Hf2Ni2Ir4B in I4/mmm
functional: r²SCAN
mean Bader basin volume V_Bader of Hf: 11.6 Å3
mean Bader basin volume V_Bader of Ni: 11.3 Å3
mean Bader basin volume V_Bader of Ir: 18.1 Å3
mean Bader basin volume V_Bader of B: 5.6 Å3

CuAu6Ga2 in C2/m, no. 12
functional: r²SCAN
mean Bader basin volume V_Bader of Cu: 11.3 Å3
mean Bader basin volume V_Bader of Au: 19.1 Å3
mean Bader basin volume V_Bader of Ga: 11.9 Å3